the elementary step Al(CH₃)₂* + TaF₅* → Al(CH₃)₂F* + TaF₄* on Al-terminated Al₃Ta(110) was studied in rev-vdW-DF2, where its Ta–F distance in the transition state, breaking bond equals 2.48 Å, its forming Al-F bond distance at the TS equals 2.51 Å, its abs(ν_imag) at the TS, rigid slab equals 137 cm^-1, its Bader charge on the adsorbate in the transition state (net) equals -2.44 e and its ZPE(TS) − ZPE(reactant state) equals -0.01 eV.